First-principles data

[harmonic transition-state theory on r2SCAN+rVV10//rev-vdW-DF2] reaction Mo(PhEt)* + O* → Mo* + cyclo[C(CH2CH3)(O)CHCHCHCHCH]* on Mo(110), PhEt: ethylbenzene (remark: the same calculation in rev-vdW-DF2 missed its lab check on barriers; the saddle is only one stage's, and another may be higher; the barrier may be far too high, as the path may not begin at the reactant's lowest pose; DFT didn't follow the whole path): log10 k_fwd (s⁻¹ per site, unit coverages) at 200 °C = -20.2, log10 k_fwd (s⁻¹ per site, unit coverages) at 300 °C = -14.5, log10 k_fwd (s⁻¹ per site, unit coverages) at 400 °C = -10.5, log10 k_b (s⁻¹ per site, unit coverages) at 300 °C = 2.7
[LAK on r2SCAN geometries] amorphous gallium zinc oxide with an atomic Ga:Zn ratio of 2:1, O atom (bonded to 2 Ga and 1 Zn; 2.89 Å from the defect) at an O vacancy (charge 0; the missing O was bonded to 2 Ga and 1 Zn; nearest metals Ga at 1.5 Å, Ga at 1.7 Å, Zn at 2.2 Å, Ga at 3.2 Å and Ga at 3.3 Å) (remark: such values missed their lab check; a learned potential made the glass): nuclear quadrupole coupling constant C_Q of ¹⁷O = 5.06 MHz
[HSE] zinc-blende GaAs [F-43m], Er on Ga's site, neutral (remark: from a small supercell, whose images affect the defect strongly): interatomic separation r(Er-As) for the 4 As atoms closest to Er = 2.68 Å, k_stretch(Er–As) for the 4 nearest As atoms = 7.7 eV/Å²
[HSE] calcium fluoride (CaF₂) [Fm3̄m], substitutional lanthanum impurity at the calcium site (LaCa), lowest-energy configuration for each charge state (remark: the supercell may bias an open shell's anisotropy; not checked against measurements): min. slope of formation energy vs. (001) biaxial tensile strain across orientational variants of the defect, charge 0 = -127 meV/%, max. slope of formation energy vs. (001) biaxial tensile strain across orientational variants of the defect, charge 0 = -86 meV/%, dE_f/dε for uniaxial stress ∥ [110] (ε > 0 in tension, q = 0, min. over orientations) = -33 meV/%, strain derivative of the defect formation energy for uniaxial stress along [110] (tensile strain positive), charge state 0, maximum over defect orientations = -22 meV/%
[HSE06 on r2SCAN geometries] amorphous mixed oxide of indium, gallium and zinc in the atomic proportions 4:1:1, In atom (bonded to 5 O at 2.08 to 2.25 Å), defect-free quenched configuration #1 (remark: such values missed their lab check, which had only other elements; a learned potential made the glass; the sign means little, as η is near 1): ¹¹⁵In NMR quadrupolar coupling parameter C_Q = -92 MHz
[HSE06 (relaxed in HSE06)] an O vacancy in amorphous In-Ga-Zn oxide (In:Ga:Zn = 2:3:1) (remark: a learned potential made the glass; not checked against measurements; the RPA puts such levels lower in energy; some of its traps are shallow in r2SCAN, and may ionise in a larger cell): site-to-site standard deviation of the +2/0 thermodynamic transition level = 0.40 eV, site-to-site variation (standard deviation) of the +2/0 level, after any energetically favourable hop at each charge = 0.33 eV, inter-site standard deviation of the ε(+2/0) transition level, same-site charge states = 0.36 eV
[r²SCAN] a-In-Ga-Zn-O (In:Ga:Zn = 2:1:1) containing an H_i defect, +1 charge state, OH with O bonded to In×3 (2.17/2.25/2.29 Å), d(H···O) = 2.56 Å to the next O (remark: a learned potential made the glass; this method's wavenumbers just missed their lab check): harmonic O–H stretch wavenumber = 3739 cm-1, length of the O–H bond = 0.967 Å, Q_B(H) = 0.59 e
[HSE] MgO [Fm-3m], Ag on Mg's site, in its lowest form at each charge (remark: the supercell may bias an open shell's anisotropy; not checked against measurements): P_min (q = 0), lowest principal value of the elastic dipole tensor P_ij (P > 0 for expansion) = 5.6 eV, middle principal value of the elastic dipole tensor P_ij at q = 0 (positive = expands the crystal) = 5.6 eV, largest eigenvalue of the defect force-dipole tensor at charge 0 (positive when the defect expands the lattice) = 12.8 eV
[r2SCAN-D4//ωB97X-D3(BJ)] the gas-phase dissociative ionization e⁻ + SiF2(OiPr) → SiF2 + OiPr⁺ (rearranged) + 2 e⁻ (remark: not checked against measurements): minimum energy thermochemically required for the reaction at 0 K = 8.75 eV
[r²SCAN] interstitial H in amorphous Ga-Zn oxide (Ga:Zn = 1:2), charge +1, as a hydroxyl whose O is bonded to Ga at 1.90 Å, Ga at 2.24 Å, Zn at 2.28 Å, with the next O 1.85 Å from H (remark: a learned potential made the glass; this method's wavenumbers just missed their lab check): harmonic O–H stretch wavenumber = 3436 cm-1, length of the O–H bond = 0.979 Å, Q_B(H) = 0.60 e
[r2SCAN+rVV10] hydroxylated monoclinic HfO₂(1̄11) surface (2.3 terminal OH/nm², 2.3 bridging OH/nm²), surface O atom (bonded to Hf, and to C of the adsorbate; level with the adsorbate-free surface's top heavy atom) beside intact adsorbed acetylacetone (enol), adsorbate coverage of 0.76 per nm² (remark: at best metastable, as a reacted form is lower; a bond of the surface opens): length of the O–Hf bond = 2.00 Å, distance from surface O to the bonded C atom of the adsorbate = 1.40 Å
[PBEsol at r2SCAN's lattice] 4H-silicon carbide, silicon interstitial (Siᵢ), 4H polytype, charge 0, Cs symmetry, local vibrational mode: the 2nd highest of 4 found about its light atoms, mainly a stretch of Si-Si, in a phonon gap (remark: its lab check passed, but had no case like this; further local modes may be missing): harmonic wavenumber ν̃ = 698 cm-1
[r2SCAN+rVV10] α-cristobalite SiO2(101) with 4.9 single silanols per nm², etch step (*O)3SiF + COF2(g) → (*O)2SiF2 + *OCOF (COF2 breaking the Si-O back bond), 1.63 nm² cell: slab HOMO energy vs. vacuum before the reaction step = -8.21 eV, position of the slab's lowest empty level prior to reaction, with the vacuum level set to zero = -1.53 eV, difference in outward supercell dipole between the transition state and the starting surface (TS minus surface) = -0.10 e Å
[HSE] polar orthorhombic (space group No. 29) HfO₂ with Ce on 12.5% of cation sites, the dopants arranged to fill adjacent cation planes normal to c in turn, fully relaxed Hf₂₈Ce₄O₆₄ supercell, single-domain, x_1 along the long axis and x_3 along P, with P referenced to fluorite (remark: not checked against measurements): piezoelectric tensor component d33 = -1.7 pm/V, piezoelectric tensor component d31 = -3.9 pm/V, piezoelectric tensor component d32 = -1.8 pm/V, piezoelectric tensor component d15 = -3.2 pm/V, piezoelectric tensor component d24 = 5.5 pm/V, substrate-clamped piezoelectric response d33,f along c = -3.35 pm/V
[LAK on r2SCAN geometries] InGaZnO₄ in the amorphous phase, Ga atom (bonded to 5 O; 3.29 Å from the defect) at interstitial H (charge +1; as a hydroxyl; nearest metals Zn at 2.2 Å, Zn at 2.4 Å, Zn at 2.7 Å, In at 2.7 Å and In at 2.9 Å) (remark: such values missed their lab check; a learned potential made the glass): quadrupole interaction constant C_Q of the ⁷¹Ga nucleus = 13.9 MHz
[binary-encounter-Bethe (BEB) theory on Hartree-Fock orbitals with an ωB97M-V threshold] gaseous Ir(SiH3)(CO)3, name: tricarbonyl(silyl)iridium (remark: not checked against measurements; Hartree-Fock's electronic state may differ from DFT's): electron-impact ionization rate constant (Maxwellian EEDF, T_e = 2 eV) = 5e-16 m³/s, electron-impact ionization rate constant (Maxwellian EEDF, T_e = 3 eV) = 3.7e-15 m³/s, electron-impact ionization rate constant (Maxwellian EEDF, T_e = 5 eV) = 2.2e-14 m³/s, electron-impact ionization rate constant (Maxwellian EEDF, T_e = 10 eV) = 1.1e-13 m³/s